Calculated properties

amorphous SiO$_{2}$ surface bearing 4.1 OH groups per nm², reaction O-H* + RuCp2 → O-Ru(C5H5)* + CpH (RuCp2 = bis(cyclopentadienyl)ruthenium) at a full inhibitor layer of butylphosphonic acid (bound by BuPO3H2 + OH* → PC4H10O3* + H2O; 3.4 per nm²), 1.45 nm² surface unit cell, gas-phase pressure of 10 Pa by transition-state theory on HSE06-D3(BJ)//r²SCAN+rVV10 (remark: not checked against measurements; a structure isn't fully relaxed; from a constrained structure, not a true saddle; one patch of a glass that a learned potential made; the final products' energy is unknown; the slab has a lower form; with estimated vibrations) => log₁₀ of the net reaction rate per surface site (s⁻¹) at 150 °C, side reactions ignored -77.1, log₁₀ of the net reaction rate per surface site (s⁻¹) at 250 °C, side reactions ignored -62.5, log₁₀ of the net reaction rate per surface site (s⁻¹) at 350 °C, side reactions ignored -52.6